Relaxed structures from a DFT study of SiH2CH3 adsorbed on Ru/Si-terminated CsCl-type RuSi(110) precovered with 7.2 Cl per nm²

They can include metastable forms and reference structures, such as a clean host or a free molecule. Learned potentials proposed many of the starting structures, and made any amorphous part.

A slab (CCl7H5Ru32Si33), relaxed in rev-vdW-DF2 with the first 32 atoms held:
78
Lattice="10.1525 0 0 -3.3842 9.5719 0 0 0 22.5" pbc="T T F"
Ru 0.846 1.196 6
Si 3.384 1.196 6
Ru 5.922 1.196 6
Si 8.46 1.196 6
Si 0 3.59 6
Ru 2.538 3.59 6
Si 5.076 3.59 6
Ru 7.614 3.59 6
Ru -0.846 5.982 6
Si 1.692 5.982 6
Ru 4.23 5.982 6
Si 6.768 5.982 6
Si -1.692 8.375 6
Ru 0.846 8.375 6
Si 3.384 8.375 6
Ru 5.922 8.375 6
Si 0 0 8.072
Ru 2.538 0 8.072
Si 5.076 0 8.072
Ru 7.614 0 8.072
Ru -0.846 2.393 8.072
Si 1.692 2.393 8.072
Ru 4.23 2.393 8.072
Si 6.768 2.393 8.072
Si -1.692 4.786 8.072
Ru 0.846 4.786 8.072
Si 3.384 4.786 8.072
Ru 5.922 4.786 8.072
Ru -2.538 7.179 8.072
Si 0 7.179 8.072
Ru 2.538 7.179 8.072
Si 5.076 7.179 8.072
Ru 5.933 1.213 10.033
Ru 0.808 1.196 10.095
Ru 2.507 3.599 10.114
Ru 7.645 3.58 10.096
Ru -0.81 5.957 10.103
Ru 4.214 5.999 10.129
Ru 0.839 8.364 10.063
Si 3.367 8.443 10.144
Ru 5.907 8.355 10.099
Si 3.393 1.159 10.198
Si 8.441 1.199 10.224
Si 5.085 3.533 10.176
Si -0.013 3.572 10.188
Si 6.786 5.926 10.169
Si 1.712 6.012 10.186
Si -1.722 8.377 10.159
Ru 4.235 2.27 12.104
Ru 5.844 4.708 12.134
Si 3.398 4.774 12.132
Ru 7.581 7.131 12.083
Si 0.034 7.255 12.093
Ru -0.882 9.499 12.132
Ru 4.131 9.561 12.149
Ru -0.829 2.418 12.239
Ru 0.883 4.823 12.219
Si 5.203 7.088 12.177
Si 10.137 0.02 12.326
Ru 2.488 7.264 12.273
Si 6.728 2.299 12.44
Si 1.709 2.461 12.387
Si -1.656 4.812 12.359
Si 1.584 9.561 12.919
H 0.732 4.705 13.935
Cl 4.314 7.921 14.112
Cl 2.834 2.579 14.335
Cl -2.074 5.937 14.322
Si 1.459 6.192 14.26
Cl -2.26 9.368 14.305
Cl 6.16 3.405 14.352
Cl -0.813 2.448 14.613
H 0.332 6.934 14.886
Cl 5 0.037 15.044
H 3.56 5.248 15.317
C 2.614 5.692 15.654
H 2.078 4.95 16.268
H 2.822 6.576 16.275

A slab (CCl7H5Ru32Si33), relaxed in rev-vdW-DF2 with the first 32 atoms held:
78
Lattice="10.1525 0 0 -3.3842 9.5719 0 0 0 22.5" pbc="T T F"
Ru 0.846 1.196 6
Si 3.384 1.196 6
Ru 5.922 1.196 6
Si 8.46 1.196 6
Si 0 3.59 6
Ru 2.538 3.59 6
Si 5.076 3.59 6
Ru 7.614 3.59 6
Ru -0.846 5.982 6
Si 1.692 5.982 6
Ru 4.23 5.982 6
Si 6.768 5.982 6
Si -1.692 8.375 6
Ru 0.846 8.375 6
Si 3.384 8.375 6
Ru 5.922 8.375 6
Si 0 0 8.072
Ru 2.538 0 8.072
Si 5.076 0 8.072
Ru 7.614 0 8.072
Ru -0.846 2.393 8.072
Si 1.692 2.393 8.072
Ru 4.23 2.393 8.072
Si 6.768 2.393 8.072
Si -1.692 4.786 8.072
Ru 0.846 4.786 8.072
Si 3.384 4.786 8.072
Ru 5.922 4.786 8.072
Ru -2.538 7.179 8.072
Si 0 7.179 8.072
Ru 2.538 7.179 8.072
Si 5.076 7.179 8.072
Ru 0.839 1.201 10.036
Ru 5.931 8.373 10.02
Ru 5.87 1.23 10.103
Si 8.447 1.183 10.126
Ru 2.55 3.62 10.099
Ru 7.602 3.613 10.108
Ru -0.77 5.929 10.126
Ru 4.212 5.978 10.093
Si 3.418 8.342 10.144
Si -1.69 8.39 10.127
Si 3.326 1.262 10.239
Si 0.033 3.538 10.21
Si 5.074 3.612 10.222
Si 1.722 5.98 10.226
Si 6.737 5.994 10.191
Ru 0.9 8.353 10.171
Ru 4.226 9.496 12.04
Ru 2.449 0.018 12.11
Ru 9.263 2.301 12.101
Ru -2.531 7.225 12.053
Si 6.736 9.558 12.085
Si 4.998 0.088 12.184
Si 6.708 2.402 12.223
Si 3.458 4.787 12.174
Ru 5.94 4.887 12.186
Si -0.009 7.11 12.192
Ru 4.225 2.408 12.262
Ru 0.851 4.684 12.343
Si -1.639 4.774 12.302
Ru 2.58 7.08 12.354
Si 5.124 7.225 12.855
Si 1.514 2.212 12.956
H 0.611 4.542 14
Cl -0.986 8.018 14.149
Cl 7.795 1.799 14.157
Cl 2.208 8.776 14.179
Cl 7.38 4.908 14.296
Si 1.862 5.759 14.342
Cl 4.498 2.223 14.605
Cl 5.401 7.634 14.926
Cl 1.192 1.92 15.032
H 3.983 4.623 15.158
H 0.893 6.538 15.162
C 3.075 5.071 15.577
H 2.561 4.307 16.181
H 3.357 5.909 16.233

A slab (CCl7H5Ru32Si33), relaxed in rev-vdW-DF2 with the first 32 atoms held:
78
Lattice="10.1525 0 0 -3.3842 9.5719 0 0 0 22.5" pbc="T T F"
Ru 0.846 1.196 6
Si 3.384 1.196 6
Ru 5.922 1.196 6
Si 8.46 1.196 6
Si 0 3.59 6
Ru 2.538 3.59 6
Si 5.076 3.59 6
Ru 7.614 3.59 6
Ru -0.846 5.982 6
Si 1.692 5.982 6
Ru 4.23 5.982 6
Si 6.768 5.982 6
Si -1.692 8.375 6
Ru 0.846 8.375 6
Si 3.384 8.375 6
Ru 5.922 8.375 6
Si 0 0 8.072
Ru 2.538 0 8.072
Si 5.076 0 8.072
Ru 7.614 0 8.072
Ru -0.846 2.393 8.072
Si 1.692 2.393 8.072
Ru 4.23 2.393 8.072
Si 6.768 2.393 8.072
Si -1.692 4.786 8.072
Ru 0.846 4.786 8.072
Si 3.384 4.786 8.072
Ru 5.922 4.786 8.072
Ru -2.538 7.179 8.072
Si 0 7.179 8.072
Ru 2.538 7.179 8.072
Si 5.076 7.179 8.072
Ru 0.824 8.364 10.043
Ru 5.913 8.39 10.033
Ru 0.872 1.2 10.09
Ru 5.931 1.232 10.073
Ru 2.584 3.565 10.131
Ru 7.592 3.62 10.132
Ru -0.854 5.975 10.082
Ru 4.24 5.978 10.107
Si 6.738 5.975 10.093
Si 3.383 1.103 10.22
Si 8.475 1.202 10.175
Si 0.045 3.584 10.167
Si 5.071 3.553 10.217
Si 1.684 6.04 10.165
Si -1.728 8.325 10.157
Si 3.376 8.431 10.206
Ru 7.751 0.024 12.137
Ru -0.804 2.453 12.107
Si -1.62 4.72 12.114
Ru 0.903 4.858 12.099
Si 3.313 4.897 12.103
Ru 7.417 7.031 12.068
Ru 2.529 7.337 12.133
Ru -0.961 9.373 12.162
Ru 4.235 2.149 12.285
Si 6.726 2.264 12.297
Si 1.729 2.372 12.307
Ru 5.706 4.677 12.307
Si 6.732 9.455 12.29
Si 0.065 7.197 12.4
Si 4.997 7.155 12.464
Si 1.426 9.422 12.987
H 3.979 2.118 13.957
Cl 7.455 5.292 14.101
Si 4.427 3.761 14.209
Cl 7.531 1.246 14.346
Cl 0.634 2.651 14.308
Cl -2.28 9.143 14.327
Cl 0.353 6.125 14.381
Cl 3.97 7.13 14.462
H 3.081 4.314 14.583
Cl 1.324 9.318 15.1
H 6.329 3.164 15.763
C 5.319 3.579 15.849
H 5.366 4.568 16.33
H 4.707 2.913 16.48

A slab (CCl7H5Ru32Si33), relaxed in rev-vdW-DF2 with the first 32 atoms held:
78
Lattice="10.1525 0 0 -3.3842 9.5719 0 0 0 22.5" pbc="T T F"
Ru 0.846 1.196 6
Si 3.384 1.196 6
Ru 5.922 1.196 6
Si 8.46 1.196 6
Si 0 3.59 6
Ru 2.538 3.59 6
Si 5.076 3.59 6
Ru 7.614 3.59 6
Ru -0.846 5.982 6
Si 1.692 5.982 6
Ru 4.23 5.982 6
Si 6.768 5.982 6
Si -1.692 8.375 6
Ru 0.846 8.375 6
Si 3.384 8.375 6
Ru 5.922 8.375 6
Si 0 0 8.072
Ru 2.538 0 8.072
Si 5.076 0 8.072
Ru 7.614 0 8.072
Ru -0.846 2.393 8.072
Si 1.692 2.393 8.072
Ru 4.23 2.393 8.072
Si 6.768 2.393 8.072
Si -1.692 4.786 8.072
Ru 0.846 4.786 8.072
Si 3.384 4.786 8.072
Ru 5.922 4.786 8.072
Ru -2.538 7.179 8.072
Si 0 7.179 8.072
Ru 2.538 7.179 8.072
Si 5.076 7.179 8.072
Ru 2.501 3.566 10.049
Ru -0.839 5.988 10.031
Ru 0.864 8.352 10.039
Ru 0.787 1.211 10.112
Ru 5.921 1.216 10.098
Ru 7.621 3.545 10.089
Ru 4.282 5.98 10.053
Si -1.671 8.382 10.121
Si 3.434 1.205 10.2
Si 8.409 1.182 10.237
Si -0.039 3.644 10.192
Si 5.043 3.625 10.232
Si 6.823 5.928 10.221
Si 1.729 5.958 10.195
Si 3.333 8.374 10.222
Ru 5.815 8.433 10.213
Si 1.67 2.429 12.115
Si 6.69 2.398 12.133
Ru 2.634 7.047 12.139
Ru -2.472 7.229 12.077
Si 0.036 7.176 12.08
Ru -0.739 9.522 12.073
Si 0.065 0.072 12.176
Ru 4.091 2.532 12.191
Ru 6.047 4.74 12.223
Ru 0.735 4.836 12.158
Si 5.117 7.05 12.195
Ru -0.815 2.392 12.313
Ru 7.413 0.112 12.41
Si 3.368 4.781 12.931
Si -1.669 4.923 12.897
Si 4.987 0.022 13.032
H -0.5 2.561 13.955
Cl 4.819 8.075 14.198
Cl -2.172 9.006 14.156
Si 8.288 1.478 14.347
Cl 4.349 1.617 14.534
Cl 1.75 4.539 14.505
Cl 5.051 4.956 14.528
Cl 1.612 7.918 14.53
Cl -1.6 5.333 14.984
H 9.209 0.647 15.171
H 6.585 3.115 15.323
C 7.288 2.349 15.657
H 6.74 1.573 16.213
H 8.021 2.808 16.34

A slab (CCl7H5Ru32Si33), relaxed in rev-vdW-DF2 with the first 32 atoms held:
78
Lattice="10.1525 0 0 -3.3842 9.5719 0 0 0 22.5" pbc="T T F"
Ru 0.846 1.196 6
Si 3.384 1.196 6
Ru 5.922 1.196 6
Si 8.46 1.196 6
Si 0 3.59 6
Ru 2.538 3.59 6
Si 5.076 3.59 6
Ru 7.614 3.59 6
Ru -0.846 5.982 6
Si 1.692 5.982 6
Ru 4.23 5.982 6
Si 6.768 5.982 6
Si -1.692 8.375 6
Ru 0.846 8.375 6
Si 3.384 8.375 6
Ru 5.922 8.375 6
Si 0 0 8.072
Ru 2.538 0 8.072
Si 5.076 0 8.072
Ru 7.614 0 8.072
Ru -0.846 2.393 8.072
Si 1.692 2.393 8.072
Ru 4.23 2.393 8.072
Si 6.768 2.393 8.072
Si -1.692 4.786 8.072
Ru 0.846 4.786 8.072
Si 3.384 4.786 8.072
Ru 5.922 4.786 8.072
Ru -2.538 7.179 8.072
Si 0 7.179 8.072
Ru 2.538 7.179 8.072
Si 5.076 7.179 8.072
Ru 2.548 3.596 10.027
Ru 5.992 1.148 10.124
Ru 0.84 1.183 10.068
Si 0.044 3.558 10.13
Si 5.074 3.612 10.137
Ru -0.87 6.004 10.113
Ru 4.192 5.989 10.053
Ru 0.877 8.374 10.1
Ru 5.908 8.414 10.094
Si 3.377 1.217 10.18
Si 8.486 1.191 10.212
Ru 7.659 3.557 10.179
Si 1.675 5.966 10.182
Si 6.683 6.068 10.211
Si 3.406 8.323 10.236
Si -1.677 8.392 10.18
Ru 2.574 0.084 12.129
Ru 4.242 2.442 12.055
Ru 0.815 4.642 12.081
Si 3.304 4.767 12.127
Ru 5.817 4.833 12.112
Si 8.289 4.931 12.089
Si 0.073 0.008 12.15
Si 6.765 2.332 12.213
Ru 2.469 7.111 12.224
Ru -2.554 7.273 12.168
Ru -0.76 2.258 12.31
Si -0.008 7.179 12.284
Si 1.744 9.55 12.319
Ru 4.219 9.498 12.35
Si 1.787 2.425 12.829
Si 5.161 7.133 12.959
Cl -0.91 4.105 13.992
H 3.996 9.413 14.029
Cl 5.98 3.326 14.177
Cl 4.095 0.27 14.278
Si 8.712 0.967 14.322
Cl -1.207 7.151 14.297
Cl 2.174 6.858 14.564
Cl 2.04 2.808 14.914
Cl 5.368 6.78 15.03
H -2.872 9.091 15.091
H 7.874 1.861 15.171
C 9.921 0.201 15.52
H 0.295 1.041 15.999
H 5.965 9.235 16.291

A slab (Cl7Ru32Si32), relaxed in rev-vdW-DF2 with the first 32 atoms held:
71
Lattice="10.1525 0 0 -3.3842 9.5719 0 0 0 22.5" pbc="T T F"
Ru 0.846 1.196 6
Si 3.384 1.196 6
Ru 5.922 1.196 6
Si 8.46 1.196 6
Si 0 3.59 6
Ru 2.538 3.59 6
Si 5.076 3.59 6
Ru 7.614 3.59 6
Ru -0.846 5.982 6
Si 1.692 5.982 6
Ru 4.23 5.982 6
Si 6.768 5.982 6
Si -1.692 8.375 6
Ru 0.846 8.375 6
Si 3.384 8.375 6
Ru 5.922 8.375 6
Si 0 0 8.072
Ru 2.538 0 8.072
Si 5.076 0 8.072
Ru 7.614 0 8.072
Ru -0.846 2.393 8.072
Si 1.692 2.393 8.072
Ru 4.23 2.393 8.072
Si 6.768 2.393 8.072
Si -1.692 4.786 8.072
Ru 0.846 4.786 8.072
Si 3.384 4.786 8.072
Ru 5.922 4.786 8.072
Ru -2.538 7.179 8.072
Si 0 7.179 8.072
Ru 2.538 7.179 8.072
Si 5.076 7.179 8.072
Ru 0.862 1.198 10.045
Ru 5.924 8.382 10.017
Ru 5.893 1.232 10.082
Si 8.454 1.197 10.127
Ru 2.555 3.565 10.134
Ru 7.607 3.628 10.113
Ru 4.206 5.948 10.056
Ru -0.805 5.978 10.077
Si -1.683 8.388 10.137
Ru 0.869 8.385 10.14
Si 3.374 1.207 10.235
Si 0.025 3.589 10.188
Si 5.074 3.607 10.224
Si 1.707 5.97 10.231
Si 6.729 6.001 10.191
Si 3.406 8.33 10.196
Ru 2.453 0.002 12.147
Ru 9.318 2.333 12.069
Ru -2.546 7.236 12.064
Si 6.727 9.548 12.09
Ru 4.261 9.569 12.062
Ru 4.264 2.387 12.244
Si 6.734 2.388 12.204
Ru 0.772 4.768 12.189
Si 3.437 4.86 12.204
Ru 5.919 4.886 12.181
Si 0.008 7.092 12.228
Ru 2.633 7.183 12.19
Si 5.047 0.018 12.305
Si -1.672 4.813 12.309
Si 1.697 2.393 12.459
Si 5.134 7.263 12.868
Cl 7.769 1.647 14.152
Cl -1.057 7.959 14.17
Cl 7.381 4.813 14.295
Cl 2.089 8.543 14.279
Cl 1.192 3.61 14.387
Cl 4.345 2.396 14.603
Cl 5.297 7.479 14.959
